Computed values

Compound & Symmetry & Method & Result \\
\hline
La5 Ni1 Sn2 & Pbam & r2SCAN & stiffness coefficient c$_{44}$ 36.8 GPa; stiffness coefficient c$_{55}$ 29.8 GPa; stiffness coefficient c$_{66}$ 18.7 GPa \\
Sr3Ga3Al8 & Immm & r2SCAN & stiffness coefficient c$_{44}$ 34.1 GPa; stiffness coefficient c$_{55}$ 36.2 GPa; stiffness coefficient c$_{66}$ 38.8 GPa \\
MnRh4Ga5 & P4/mmm & r2SCAN & stiffness coefficient c$_{11}$ 267 GPa; stiffness coefficient c$_{12}$ 107 GPa; stiffness coefficient c$_{13}$ 144 GPa; stiffness coefficient c$_{33}$ 202 GPa; stiffness coefficient c$_{44}$ 80.8 GPa; stiffness coefficient c$_{66}$ 78.5 GPa \\
GdY15O24 & C2 & r2SCAN & stiffness coefficient c$_{46}$ -0.1 GPa \\
Pt1 Sn1 Te1 & P2$_1$3 & r2SCAN & stiffness coefficient c$_{11}$ 206 GPa; stiffness coefficient c$_{12}$ 57.1 GPa; stiffness coefficient c$_{44}$ 53.3 GPa \\
S2 Se3 Sr6 Te1 & C2/m & r²SCAN+rVV10 & stiffness coefficient c$_{46}$ -5.4 GPa \\
Ca1 Fe1 O8 P2 Sr1 & P$\bar{1}$ & r²SCAN+U & stiffness coefficient c$_{44}$ 42.7 GPa; stiffness coefficient c$_{55}$ 41.6 GPa; stiffness coefficient c$_{66}$ 28.8 GPa; stiffness coefficient c$_{14}$ 8.0 GPa; stiffness coefficient c$_{15}$ 13.5 GPa; stiffness coefficient c$_{16}$ 6.1 GPa \\
Ba1 In3 Ru1 & Pm$\bar{3}$m & r2SCAN & stiffness coefficient c$_{11}$ 169 GPa; stiffness coefficient c$_{12}$ 14.6 GPa; stiffness coefficient c$_{44}$ 17.1 GPa \\
YPt8P2 & C2/m & r2SCAN & stiffness coefficient c$_{44}$ 56.7 GPa; stiffness coefficient c$_{55}$ 61.6 GPa; stiffness coefficient c$_{66}$ 69.8 GPa; stiffness coefficient c$_{15}$ -0.2 GPa; stiffness coefficient c$_{25}$ -10.0 GPa; stiffness coefficient c$_{35}$ 13.2 GPa \\
Ni3 Rh1 Zr4 & Pmm2 & r2SCAN & stiffness coefficient c$_{11}$ 186 GPa; stiffness coefficient c$_{12}$ 138 GPa; stiffness coefficient c$_{13}$ 112 GPa; stiffness coefficient c$_{22}$ 207 GPa; stiffness coefficient c$_{23}$ 136 GPa; stiffness coefficient c$_{33}$ 209 GPa \\
Ge3Te4 & R-3m & r²SCAN+rVV10 & stiffness coefficient c$_{11}$ 58.0 GPa; stiffness coefficient c$_{12}$ 48.4 GPa; stiffness coefficient c$_{13}$ 28.3 GPa; stiffness coefficient c$_{33}$ 37.4 GPa; stiffness coefficient c$_{44}$ 7.4 GPa; stiffness coefficient c$_{14}$ -1.2 GPa \\
Cu1 Mn1 Pt6 & Fm$\bar{3}$m & r2SCAN & stiffness coefficient c$_{11}$ 313 GPa; stiffness coefficient c$_{12}$ 193 GPa; stiffness coefficient c$_{44}$ 102 GPa \\
Al1 La1 Pd1 Zn2 & Imm2 & r2SCAN & stiffness coefficient c$_{44}$ 40.9 GPa; stiffness coefficient c$_{55}$ 35.1 GPa; stiffness coefficient c$_{66}$ 7.9 GPa \\
Mn1 Mo6 Te6 & C2/m & r²SCAN+rVV10 & stiffness coefficient c$_{44}$ 4.4 GPa; stiffness coefficient c$_{55}$ 21.5 GPa; stiffness coefficient c$_{66}$ 20.1 GPa; stiffness coefficient c$_{15}$ 0.9 GPa; stiffness coefficient c$_{25}$ -1.0 GPa; stiffness coefficient c$_{35}$ -2.6 GPa \\
Cu2HfS3 & P21/m & r2SCAN & stiffness coefficient c$_{46}$ 2.4 GPa \\
CaPd4As3 & P4/mmm & r2SCAN & stiffness coefficient c$_{11}$ 166 GPa; stiffness coefficient c$_{12}$ 68.4 GPa; stiffness coefficient c$_{13}$ 96.8 GPa; stiffness coefficient c$_{33}$ 156 GPa; stiffness coefficient c$_{44}$ 31.4 GPa; stiffness coefficient c$_{66}$ 17.5 GPa \\